With optB88-vdW//r2SCAN+rVV10, we obtain for the reaction Ru(PhEt)(Et-chd·H)* + H2 → RuH(PhEt)(Et-chd·H)* + H* (with that H on an atom that held the fragment) on amorphous HfO2 with 6.7 OH per nm², carrying the product of O-H* + Ru(PhEt)(Et-chd) → O-Ru(PhEt)(Et-chd·H)* (1.19 nm² cell) (remark: not checked against measurements; one patch of a glass that a learned potential made; the precursor's own reaction is doubtful) a ΔE_rxn (separated reactants → adsorbed products) of 1.05 eV.

Calculations on the reaction N-H* + HfCl4 → N-HfCl3* + HCl at a full inhibitor layer of (3-aminopropyl)triethoxysilane (bound by APTES → SiC9H22NO3* + H*; 1.7 per nm²) on amorphous Si3N4 with 4.3 NH2 and 4.3 NH per nm² (1.16 nm² cell, gas at 10 Pa) with transition-state theory on HSE06-D3(BJ)//r2SCAN+rVV10 (remark: not checked against measurements; its edge-sharing tetrahedra may be unusually reactive; one patch of a glass that a learned potential made; the reference layer relaxed to a lower form; the slab has a lower form; with estimated vibrations) yield an Arrhenius activation energy for reaction from the adsorbed state (250 °C) of 1.43 eV, a log10 of the forward rate constant from the adsorbed state (s⁻¹) at 250 °C of -0.7 and a log10 of the reaction probability at 250 °C of 0.0.

Calculations on H2O adsorbed on a full inhibitor layer of butanoic acid (bound by nPrCOOH + OH* → C4H7O2* + H2O; 3.4 per nm²) on amorphous SiO2 with 4.1 OH per nm² (1.45 nm² cell, gas at 10 Pa) with transition-state theory on HSE06-D3(BJ)//r2SCAN+rVV10 (remark: r2SCAN+rVV10 missed its lab check on layers' densities and losses; one patch of a glass that a learned potential made; the slab has a lower form) yield a lg θeq for molecular adsorption at 250 °C, with no reactions considered of -8.0.

Calculations on tricarbonyl(trimethylenemethane)ruthenium adsorbed on a full inhibitor layer of thiophene (bound by thiophene → C4H3S* + ½ H2; 4.7 per nm²), less one molecule per cell, on bare Cu(111) slab (1.48 nm² cell, gas at 10 Pa) with transition-state theory on r2SCAN+rVV10 (remark: not checked against measurements; the inhibitors move aside, over an unknown barrier; with estimated vibrations) yield a lg θeq for molecular adsorption at 250 °C, with no reactions considered of -9.2.

With transition-state theory on optB88-vdW//r2SCAN+rVV10, we obtain for tris(cyclopentadienyl)lanthanum adsorbed on a full inhibitor layer of butanethiol (bound by BuSH → C4H9S* + ½ H2; 6.1 per nm²), less one molecule per cell, on bare W(110) slab (1.48 nm² cell) (remark: not checked against measurements; the reference layer relaxed to a lower form; with estimated vibrations) an Arrhenius activation energy for molecular desorption (250 °C) of 0.91 eV, a log10 of the rate constant for non-dissociative desorption in s⁻¹ at 150 °C of 6.7, a log10 of the rate constant for non-dissociative desorption in s⁻¹ at 250 °C of 8.8 and a log10 of the rate constant for non-dissociative desorption in s⁻¹ at 350 °C of 10.2.

Calculations on the reaction O-[C4H12NSi]* + MoCl5 → O-MoCl4* + [C4H12NSi]Cl at a full inhibitor layer of bis(dimethylamino)dimethylsilane (bound by SiMe2(NMe2)2 + H* → SiC4H12N* + C2H7N; 1.8 per nm²) on amorphous Al₂O₃ with 7.2 OH/nm² (1.11 nm² cell, gas at 10 Pa) with transition-state theory on optB88-vdW//r2SCAN+rVV10 (remark: not checked against measurements; an unconfirmed saddle; one patch of a glass that a learned potential made; other bonds change too; the slab has a lower form; with estimated vibrations) yield a log10 of the forward rate constant from the adsorbed state (s⁻¹) at 400 °C of 3.8.

With transition-state theory on r2SCAN+rVV10, we obtain for the reaction Ru(EtCp)(NC4H4) → Ru(EtCp)* + NC4H4* (Ru(EtCp)(NC4H4) = (ethylcyclopentadienyl)(pyrrolyl)ruthenium) at a full inhibitor layer of butanethiol (bound by BuSH → C4H9S* + ½ H2; 5.6 per nm²), less one molecule per cell, on bare TiN(100) (1.78 nm² cell, gas at 10 Pa) (remark: not checked against measurements; from a constrained structure, not a true saddle; the final products' energy is unknown; the reference layer relaxed to a lower form; with estimated vibrations) a log10(net TOF / s⁻¹) at 150 °C, without competing reactions of -49.7, a log10(net TOF / s⁻¹) at 250 °C, without competing reactions of -40.5 and a log10(net TOF / s⁻¹) at 350 °C, without competing reactions of -34.2.

Calculations on the reaction Ru(dmbd)(CO)3 → Ru(dmbd)(CO)2* + CO* (Ru(dmbd)(CO)3 = tricarbonyl(2,3-dimethylbutadiene)ruthenium) on (0001) surface of ruthenium with all fcc hollow sites occupied by hydrogen atoms (1.01 nm² cell) with optB88-vdW//r2SCAN+rVV10 (remark: r2SCAN+rVV10 missed its lab check on barriers; the saddle may be that of another motion) yield an activation barrier relative to the adsorbed state of 0.96 eV and a TS energy relative to separated reactants of 0.23 eV.

With r2SCAN+rVV10, we obtain for the reaction MoF6 → MoF5* + F* on Mo(110) surface covered by half a monolayer of oxygen on triply coordinated sites in a (2×1) pattern (1.12 nm² cell) (remark: not checked against measurements) a ΔE_rxn (separated reactants → adsorbed products) of -2.63 eV.